Within r2SCAN meta-GGA, Y substituting for Nb (7-fold site) in Nb5Se4 [I4/m] (1 in 15) is found to have a substitution energy of -1.2 eV. Au substituting for Ag in AgCuZnGeTe4 [I-4] (1 in 4) was studied in optPBE-vdW, where its substitution energy equals 0.1 eV.